Computed values

r2SCAN run on Nb3Se [Pm-3n] finished: volume = 17 Å³/atom
PBEsol run on CaIn2Ga2 [P-3m1] finished: volume = 25 Å³/atom
SevenNet-l3i5 (machine-learned potential) run on MgCdO2 [R-3m] finished: volume = 12 Å³/atom
PET-OMat-S (machine-learned potential) run on tetragonal ZrNbGa2Sb2 [P4mm] finished: volume = 21 Å³/atom
HSE06 run on orthorhombic La2PdSi3 [Pmm2], +3% biaxial strain parallel to (001) finished: volume = 23 Å³/atom
rVV10 run on CeHCl2 [P63/mmc] finished: volume = 22 Å³/atom
BLYP run on CaO2 [Pna21], -2% biaxial strain in the (001) plane finished: volume = 13 Å³/atom
MS2 run on orthorhombic In2Al2N3As [Cmm2] finished: volume = 15 Å³/atom
PET-OMat-S (machine-learned potential) run on tetragonal Hf2Ge2SeS [P4mm] finished: volume = 18 Å³/atom
revTPSS run on tetragonal Ba2Al4Si3Sn [P-4m2] finished: volume = 23 Å³/atom
mBEEF run on Ti2Te [P63/mmc] finished: volume = 20 Å³/atom
HSE06 run on tetragonal TiPd2Zn3 [P4mm] finished: volume = 15 Å³/atom
OFR2 run on monoclinic InAl6Sb3As4 [C2/m] finished: volume = 21 Å³/atom
LDA run on rhombohedral CrB3 [R-3m] finished: volume = 8 Å³/atom
HSE06 run on tetragonal TiVGe [P4/nmm] finished: volume = 15 Å³/atom
PBEsol run on monoclinic GaAlB2AsP3 [Pm] finished: volume = 16 Å³/atom